DFT results

Within ωB97M-V//ωB97X-D3(BJ), the gas-phase dissociative ionization e⁻ + TaF4(NH2) → TaF3(NH2) + F⁺ + 2 e⁻ (remark: not checked against measurements) is found to have a thermochemical threshold energy at 0 K of 23.65 eV.